{"compound": "Ba2Y2Ge2O", "space_group": "I4/mmm", "system": "S on the O site, sublattice concentration 1/5", "method": "HSE", "substitution energy [eV]": 2.6}
{"compound": "CoAl5", "space_group": "I4/mcm", "system": "Cu substituting for Co, 1 in 4", "method": "HSE", "remark": "doubtful: it includes the strain energy of another functional's geometry", "substitution energy [eV]": 1.0}